First-principles data

HfTiS₄ [C2/m, No. 12] / r2SCAN + spin-orbit coupling (remark: The undoped crystal's own electrons and holes change the coefficient by 10 μV/K or more up to 10¹⁸ per cm³ at 600 K and up to 10¹⁹ at 900 K, and the second set's often at heavier doping and lower temperature too. Those values hang on the gap, and on giving electrons and holes the same relaxation time. r2SCAN usually makes a gap too narrow. HSE06 gives these bands a gap of 1.09 eV) / undoped Seebeck coefficient at 300 K in the density-of-states scattering model: -251 uV/K / undoped Seebeck coefficient at 600 K in the density-of-states scattering model: 121 uV/K / undoped Seebeck coefficient at 900 K in the density-of-states scattering model: 174 uV/K
Mg₂ZnSeS₂ [Cmc2₁, No. 36] / r²SCAN / rms displacement of Se along the a axis at 298 K: 0.106 angstrom / square root of the b-axis mean-square displacement of Se at 298 K: 0.100 angstrom / square root of the c-axis mean-square displacement (MSD) of Se at 298 K: 0.101 angstrom / rms displacement of S along the a axis at 298 K: 0.100 angstrom / square root of the b-axis mean-square displacement of S at 298 K: 0.102 angstrom / square root of the c-axis mean-square displacement (MSD) of S at 298 K: 0.107 angstrom